DFT results

Crystal & Symmetry & Case & Method & Displacement of Fe from the lattice site [Å] \\
\hline
ZnInGaO4 & R3m & Fe on Ga's site, ordered model, neutral, 5 unpaired electrons & r2SCAN meta-GGA & 0.00 \\
B3 aluminium arsenide & - & point defect Fe_Al, neutral, 5 unpaired electrons & r2SCAN meta-GGA & 0.00 \\